When LiScSiO4 (Pnma) is calculated with r2SCAN, the ρ is 3.20 g/cm^3, the formation energy ΔEcp relative to the most competing phases is -14 meV atom⁻¹ and the cohesive energy is 6.32 eV per atom.
We ran r2SCAN on NaAgAl₂Se₄ (I-4, #82) and found that its ρ is 4.08 g/cm^3, its formation energy ΔEcp relative to the most competing phases is 12 meV atom⁻¹ and its cohesive energy is 3.63 eV per atom.